We ran rev-vdW-DF2 on the band of the bend of OH bonded to Si (the lower in wavenumber of 2 such; one mode per cell) at the reacting site after the step Ge-O-H* + Hf(NMe2)4 → Ge-O-Hf(NMe2)3* + HNMe2 (earlier: GeCl4 binds at O-H and loses Cl as HCl, then H2O replaces the grafted group's Cl with OH, releasing HCl (three times)) on (101)-oriented alpha-cristobalite SiO2 with 4.9 Q3 Si-OH surface sites per nm² (1.6 nm² supercell) (remark: such values missed their lab check in r2SCAN+rVV10; the product may have lower forms) and found that its harmonic vibrational frequency is 1022 cm⁻¹.